compound	symmetry	case	functional	remark	result
non-crystalline Ga-Zn oxide of metal composition Ga:Zn = 1:5	-	Zn atom (bonded to 5 O at 1.99 to 2.25 Å), quenched sample no. 3, free of defects	HSE06 on r2SCAN geometries	such values missed their lab check; a learned potential made the glass	QCC C_Q for Zn-67 25.3 MHz
BAs (F-43m) with 6.25% of the B atoms replaced by C (2.3×10²¹ cm⁻³)	-	periodically doped with neutral impurities, r2SCAN cell parameters from before doping, excluding SOC	HSE06 on r2SCAN geometries	not checked against measurements; the band is ill-defined at some k-points	relative band velocity at E$_F$ (doped/undoped, with the dopant-array band-folding correction) 0.93; fraction of spectral weight remaining in the unfolded band at the Fermi surface (FS) 74 %; contribution of carbon orbitals to the band on the Fermi surface (FS) 11 %; percentage contribution of the replaced atom to the undoped band at the Fermi level 2.8 %
ordered Hf$_{0.5}$Zr$_{0.5}$O$_2$	Pc	complex of Si at the Hf position and W at the Hf position, polar orthorhombic phase, Hf and Zr in alternate (001) planes, charge +1, spin 1/2, about C1 symmetry, nucleus: Zr with 7 O at 2.05 to 2.26 Å, 3.38 Å from the atom with the most spin	HSE06	hardly checked against measurements for such a metal; the isotropic part is numerically unsure by about 3 MHz; the isotropic part lacks core polarization	smallest-magnitude principal value of the ⁹¹Zr hyperfine tensor -17.7 MHz; ⁹¹Zr principal hyperfine coupling constant of intermediate magnitude -19.2 MHz; largest-magnitude principal value of the ⁹¹Zr hyperfine tensor -20.5 MHz
clean Cu(100) surface after uptake of 3.9 S atoms/nm²	-	reaction S(g) → S(surface), surface unit cell of 1.01 nm²	rev-vdW-DF2//r2SCAN+rVV10	r2SCAN+rVV10 missed its lab check	cumulative average reaction energy up to this coverage, starting from zero -5.00 eV
non-crystalline In-Zn oxide of metal composition In:Zn = 1:3	-	O atom (bonded to 4 Zn; 3.00 Å from the defect) at interstitial H (charge +1; as a hydroxyl; nearest metals Zn at 2.2 Å, Zn at 2.3 Å, Zn at 2.5 Å, Zn at 2.7 Å and Zn at 2.7 Å)	r²SCAN	such values missed their lab check; a learned potential made the glass	¹⁷O C_Q -1.21 MHz; η$_Q$ 0.64
Pt$_2$Si	I4/mmm	free-standing (101) nanofilm (thickness 2.96 nm), 27 atomic layers thick, terminated on each side by Pt 0.82 Å above the next Si plane before relaxation, current in the [010] direction at 300 K	PBEsol on rescaled r2SCAN geometries	not checked against measurements	ballistic conductance per width G/W at -0.2 eV relative to the Fermi level 16.0 G₀/nm; ballistic conductance per width G/W at -0.1 eV relative to the Fermi level 15.3 G₀/nm; ballistic conductance per width G/W at +0.1 eV relative to the Fermi level 15.6 G₀/nm; ballistic conductance per width G/W at +0.2 eV relative to the Fermi level 15.6 G₀/nm
inward diffusion of O at the Si-terminated C49-TiSi2(021) surface	-	axes a < c < b, 1.2 O atoms/nm², from its most stable site on the surface to that up to 2.37 Å deep	r2SCAN+rVV10 + harmonic transition-state theory on rescaled rev-vdW-DF2 geometries and vibrations	not checked against measurements; the real surface would probably be partly covered by its own adatoms; the saddle leads to a state with a displaced host atom	lg(k/s⁻¹) at 200 °C -15.6; lg(k/s⁻¹) at 300 °C -10.7; lg(k/s⁻¹) at 400 °C -7.2
HCl* → Cl* + H* bond scission on Si-terminated NiSi$_2$ (111) pre-covered with 5.2 Cl nm⁻²	-	1.15 nm² surface supercell	optB88-vdW//rev-vdW-DF2	not checked against measurements	reaction energy with each species adsorbed separately -0.93 eV
baddeleyite (ZrO$_2$)	-	complex of Y at the Zr position and interstitial F, most favourable atomic arrangement for each defect charge	HSE06	not checked against measurements	change in charged-state formation energy at E$_F$ = VBM, q = -2, hydrostatic ΔV/V = -1.5% 178 meV; change in charged-state formation energy at E$_F$ = VBM, q = -2, hydrostatic ΔV/V = +1.5% -135 meV; ΔE$_{form}$ (-2% biaxial strain, (001) plane, q = -2, E$_F$ at VBM) 415 meV; ΔE$_{form}$ (+2% biaxial strain, (001) plane, q = -2, E$_F$ at VBM) -265 meV; ΔE^f (q = -2, E$_F$ = E$_v$, σ ∥ [100], ε = -1%) 66 meV; ΔE^f (q = -2, E$_F$ = E$_v$, σ ∥ [100], ε = +1%) -61 meV
interstitial N$_2$ in a-InGaZnO with In:Ga:Zn = 5:1:6	-	void-adjacent site where it sits as molecular N$_2$ in charge state 0, neither N bonded to a metal, E$_F$ at the CBM, relative to N$_2$ gas	HISS	a learned potential made the glass; not checked against measurements; without dispersion; one site in one model; includes a lasting rearrangement of the glass	defect formation energy, q = 0 1.12 eV
β-Si$_3$N$_4$(0001) with surface densities of 6.0 nm⁻² for NH$_2$ and 6.0 nm⁻² for NH	-	band of the Hf-N stretch of NH2 bonded to Hf and N (mixed with the symmetric Hf-N stretch of NH2 bonded to Hf and Si; one mode per cell) at the reacting site after the step N-HfCl3* + N2H4 → N-HfCl2(NHNH2)* + HCl (earlier: HfCl4 binds at N-H and loses Cl as HCl), 1.5 nm² supercell	PBEsol	such values missed their lab check in r2SCAN+rVV10; the product may have lower forms; less sure, as it couples to atoms that were held	vibrational frequency in the harmonic approximation 319 cm^-1
amorphous In-Zn oxide (In:Zn = 1:1)	-	O atom (bonded to 3 In; 3.26 Å from the defect) at an O vacancy (charge 0; the missing O was bonded to 1 In and 3 Zn; nearest metals In at 1.9 Å, Zn at 2.0 Å, Zn at 2.3 Å, Zn at 2.4 Å and In at 2.9 Å)	r²SCAN	not checked against measurements; a learned potential made the glass; it may ionize in a larger cell; with the core hole its sign may differ	initial-state chemical shift of the O 1s binding energy from its mean in the defect-free film -0.60 eV; ΔE$_B$(O 1s, initial state) with respect to the same site in the defect-free cell -0.14 eV
fluorinated monoclinic HfO$_2$(001) at 7.6 bridging F per square nanometre, following adsorption of 5.7 HF per square nanometre	-	reaction HF(g) → HF(surface, split or whole), surface unit cell of 1.05 nm²	r2SCAN+rVV10	not checked against measurements; a rebuilt layer, which a real surface needn't reach; the starting surface has a lower form	cumulative average reaction energy up to this coverage, starting from zero -1.60 eV; mean differential reaction energy over the coverage step from 3.8 per nm² to this coverage -1.33 eV
Al(C2H5)3 adsorbed on Al/Ni-terminated NiAl(110) precovered with 3.0 Me-amd per nm²	-	1.64 nm² cell, Me-amd: N,N'-dimethylacetamidinate	r2SCAN+rVV10//rev-vdW-DF2	the same calculation in rev-vdW-DF2 missed its lab check on clean surfaces	adsorption energy (negative values indicate binding) -0.61 eV
diamond-cubic Ge	Fd-3m	complex of C at a substitutional site and P at a substitutional site, spin magnetic moments of 1 and 0 μB in charge states 0 and -1, respectively	r²SCAN	the pair isn't bound at some charges	mass-weighted structural difference ΔQ = (Σ m$_i$ ΔR_i²)^½ between charge states 0 and -1 1.34 amu^½ Å; largest atom displacement on changing charge state, 0/-1 0.15 Å
wurtzite GaN	P6$_3$mc	complex of B at the Ga position and the N self-interstitial, charge +2, Cs symmetry, local vibrational mode: the highest of 11, shared by the defect's B and N	r²SCAN	-	change in harmonic vibrational frequency on ¹⁵N labelling of the ¹⁴N atom of the defect -24.3 cm^-1; harmonic vibrational frequency shift on substituting ¹⁰B for the defect's ¹¹B 25.8 cm^-1
the reaction Ir(acac)(CO)2* → Ir(CO)2* + acac* on Ir(100)	-	acac: acetylacetonate	RPBE//rev-vdW-DF2	this method puts whole depositions too far uphill	reaction energy with each species adsorbed separately -0.71 eV
(111) face of bare palladium	-	ordered monolayer of the amine C18H39N (R-NH2 → RNH2*, R = octadecyl), surface density 3.81 molecules per nm², 1 in each cell	rev-vdW-DF2	not checked against measurements; r2SCAN+rVV10's magnetism here may be an artefact	grafting energy per molecule from the vapour onto the ungrafted surface (favourable when negative) -2.47 eV; area-normalized reaction energy with respect to the uncoated substrate and the vapor (negative values favorable) -9.4 eV/nm²; substrate work function before coating 5.63 eV
bilayer GeI$_2$ in antiparallel alignment as it slides from the AbC AcB to the AbC BaC configuration	-	sites labeled bottom to top, uppercase for anions and lowercase for cations	HSE06-D3(BJ) on r2SCAN+rVV10 geometries	not checked against measurements	change in the electrostatic potential jump, upper minus lower vacuum -10.3 mV; switchable 2D sheet polarization (half the size of the change in dipole per area normal to the plane) 0.045 pC/m
NbP	I4$_1$md	free-standing (112) nanofilm (thickness 0.66 nm), 6 atomic layers thick, different top and bottom surfaces, ordered adsorption of F (3.4 atoms/nm²) on the Nb-terminated top only, conduction along [1-10] at 300 K	PBEsol + non-self-consistent spin-orbit coupling on rescaled r2SCAN geometries	not checked against measurements; functionals differ widely on its moments	ballistic conductance per width G/W at -0.2 eV relative to the Fermi level 1.55 G₀/nm; ballistic conductance per width G/W at -0.1 eV relative to the Fermi level 2.12 G₀/nm; ballistic conductance per width G/W at +0.1 eV relative to the Fermi level 3.86 G₀/nm; ballistic conductance per width G/W at +0.2 eV relative to the Fermi level 3.39 G₀/nm
otherwise H-terminated Ge(001)-(2×1)	-	reaction SiH2Cl2(g) → SiH2Cl* + Cl* (dissociative adsorption; SiH2Cl goes to the P atom and Cl to the Ge atom) at the two atoms of one dimer (bare Ge and bare P), surface cell area 2.56 nm²	r2SCAN+rVV10	not checked against measurements	adsorption energy of the reactant before it reacts (negative values mean binding) -0.39 eV; overall reaction energy, from the separated reactants to the product -0.33 eV
hexagonal La2O3	P-3m1	Si on La's site next to Y on La's site, charge +1, atom: O with 1 Si at 1.68 Å, 1 Y at 2.28 Å and 2 La at 2.46 to 2.47 Å, 1.7 Å from the defect	HSE06 ΔSCF on r2SCAN geometries	such values missed their lab check	oxygen 1s core-electron binding energy minus its value at the same site in the defect-free lattice 1.52 eV; O 1s core-level shift with respect to the site-averaged pristine bulk value 1.65 eV
HF$_2$⁻-induced splitting of MoO$_2$(OH)-OMoO$_2$OH (MoO$_3$ model cluster) at its Mo–O bond under aqueous conditions	-	alternative path (not the lowest found) with the incoming ligand adding to the metal first, 4 extra explicit waters, 1 M etchant	ωB97M-V/SMD//B3LYP-D4	this method missed its lab check; the metal has fewer neighbors than in many solids, so may react far more easily than its film; the metal may hold too few waters; ωB97M-V's barriers on metals are below measured ones; forms with a further bridge, which can be much lower, were left out	ΔG‡ at 25 °C (maximum rise in G from the reactants or any prior minimum) 28.5 kJ mol⁻¹
amorphous InGaZnO4	-	O atom (neighbours Ga at 1.86 Å (which has 5 O), Ga at 2.01 Å (5 O), In at 2.11 Å (5 O); H at 2.21 Å; 2.21 Å from the defect) at an O vacancy with one H 2.6 Å away (charge -1; as H on metal; the missing O was bonded to 1 In, 1 Ga and 1 Zn; the metals nearest to the vacant site are In at 1.5 Å, Ga at 1.6 Å, Ga at 2.6 Å, Ga at 3.5 Å and Ga at 3.6 Å)	HSE06 on r2SCAN geometries	such values missed their lab check; a learned potential made the glass; the structure isn't a minimum in HSE06; metals trap two of the electrons, and in HSE06 such forms are almost never as stable as charge +1; the sign means little, as η is near 1	¹⁷O C_Q -2.95 MHz; η$_Q$ 0.94
SiC	F-43m	Ni on Si's site at the C core of the Lomer edge dislocation, Burgers vector 1/2⟨110⟩, line along ⟨110⟩, glide plane (001), core structure: 5/7 ring, one defect per 12.3 Å of line	HSE06 on r2SCAN geometries	the same calculation in r2SCAN missed its lab check in Si; the crystal between the cell's cores is strongly sheared	dislocation binding energy for a Fermi level 0.34 eV above the valence band maximum, positive if attractive 1.74 eV; dislocation binding energy for a Fermi level 2.18 eV above the valence band maximum, positive if attractive 1.82 eV
non-crystalline In-Zn oxide of metal composition In:Zn = 1:5	-	O atom (bonded to 1 In and 3 Zn; 3.19 Å from the defect) at interstitial H (charge +1; as a hydroxyl; nearest metals Zn at 2.3 Å, Zn at 2.4 Å, Zn at 2.6 Å, Zn at 2.7 Å and Zn at 2.8 Å)	r²SCAN	not checked against measurements; a learned potential made the glass; includes a lasting rearrangement of the glass; without the cell's charged background, about 0.2 eV higher per unit of positive charge; with the core hole its sign may differ	initial-state chemical shift of the O 1s binding energy from its mean in the defect-free film -0.12 eV; ΔE$_B$(O 1s, initial state) with respect to the same site in the defect-free cell -0.18 eV
HCHO* → HCO* + H* on Ru(0001) already carrying 9.8 × 10¹⁴ CO/cm²	-	1.02 nm² surface supercell	harmonic transition-state theory on rev-vdW-DF2	this method missed its lab check on clean surfaces' barriers	lg(k$_{fwd}$/s⁻¹) at 200 °C 9.7; lg(k$_{fwd}$/s⁻¹) at 300 °C 10.2; lg(k$_{fwd}$/s⁻¹) at 400 °C 10.5; 300 °C reverse rate constant per site at unit coverages, log10(k/s⁻¹) 6.2
bare Mo(110)	-	band of the antisymmetric stretch of H bonded to Mo and Si (mixed with the symmetric stretch of H bonded to Mo and Si; 2 modes per cell) at the reacting site before the step SiH3* → SiH2* + H* (earlier: SiH4 dissociates at its bond to H), 1.1 nm² cell	r2SCAN+rVV10	not checked against measurements	IR intensity per cell with the field normal to the surface 3.0 km/mol
non-crystalline Ga-Zn oxide of metal composition Ga:Zn = 2:1	-	O atom (bonded to 3 Ga; 3.85 Å from the defect) at interstitial H (charge +1; as a hydroxyl; nearest metals Ga at 2.3 Å, Ga at 2.5 Å, Ga at 2.5 Å, Ga at 2.7 Å and Zn at 2.8 Å)	r²SCAN	such values missed their lab check; a learned potential made the glass; includes a lasting rearrangement of the glass	¹⁷O C_Q 5.76 MHz; η$_Q$ 0.22
CF$_3$C(O)CC(CF$_3$)O_ads on rhodium (100)	-	-	optB88-vdW//rev-vdW-DF2	the same calculation in rev-vdW-DF2 missed its lab check	reaction energy of formation from gaseous H$_2$O, CH$_4$, HF and H$_2$ 7.87 eV
fluorinated wurtzite ZnO(10-10), with 11.9 F per nm²	-	F atom (in F5Mo; bonded to Mo, and to Zn of the surface; F-Mo 1.98 Å, F-surface Zn 2.13 Å) of reacted MoF6 (split into F5MoO (with O from the slab, on Zn) and F (on Zn)), coverage 0.75 per nm²	HSE06 ΔSCF on r2SCAN+rVV10 geometries	its lab check passed, but had no case like this; the surface is metastable, as it has a lower form; other products may be lower	F 1s core ionization energy (relative to the vacuum level of the surface with no adsorbate, calibrated using one experimental peak) 692.05 eV
zinc-blende GaAs	-	interstitial Fe, total magnetic moment 4 μB for q = +2 and 3 μB for q = +1, metastable configuration at q = +1	DD-r2SCAN	-	mass-weighted structural difference ΔQ = (Σ m$_i$ ΔR_i²)^½ between charge states +2 and +1 2.30 amu^½ Å; largest atom displacement on changing charge state, +2/+1 0.16 Å